Calculations on a 2D slab of Hf2TiSnS8 (in-plane strain: +1.6%, biaxial) with DFT (PBEsol) yield an E_vac − E_VBM of 6.40 eV.

With SCAN, we obtain for a 2D slab of CaSn3O4 (remark: doubtful) an E_vac − E_VBM of 3.83 eV.

With DFT (LDA), we obtain for a 2D slab of CdSe (remark: doubtful) an E_vac − E_VBM of 5.42 eV.

Calculations on a 2D slab of SnSSe (in-plane strain: +2%, biaxial) with DFT (PBE) yield an E_vac − E_VBM of 6.16 eV.

Calculations on a 2D slab of MnBi2Te4 with hybrid DFT (HSE06) yield an E_vac − E_VBM of 5.27 eV.

Calculations on a 2D slab of ordered SnS1.25Se0.75 with DFT (PBEsol) (remark: doubtful) yield an E_vac − E_VBM of 6.10 eV.

Calculations on a sheet of WMoS2Se2 with r2SCAN+rVV10 (remark: doubtful) yield an E_vac − E_VBM of 5.57 eV.

With PBE+rVV10L, we obtain for a sheet of BiSbTe3 (+0.8% biaxial strain in its plane) an E_vac − E_VBM of 5.16 eV.

Calculations on a 2D slab of Mg2GeBr6 with HSE06@PBE yield an E_vac − E_VBM of 6.91 eV.

With HSE06@PBE, we obtain for a 2D slab of ordered W0.5Mo0.5Te2 an E_vac − E_VBM of 4.89 eV.

Calculations on a 2D slab of ZrS2 (uniaxially strained by -1.5% along a shortest lattice vector) with PBE0@PBE yield an E_vac − E_VBM of 7.26 eV.

Calculations on a sheet of PtTe2 (+4% biaxial strain in its plane) with HSE06@PBE yield an E_vac − E_VBM of 5.03 eV.

Calculations on a sheet of BiSbSe3 with WC yield an E_vac − E_VBM of 5.67 eV.

Calculations on a 2D slab of WMo2S6 with DFT (PBE) yield an E_vac − E_VBM of 5.85 eV.

With DFT (PBE), we obtain for a 2D slab of TlBr (in-plane strain: +3.2%, biaxial) an E_vac − E_VBM of 5.68 eV.

Calculations on a 2D slab of ordered MoS0.5Se1.5 (in-plane strain: +1.5%, biaxial) with DFT (PBEsol) (remark: doubtful) yield an E_vac − E_VBM of 5.40 eV.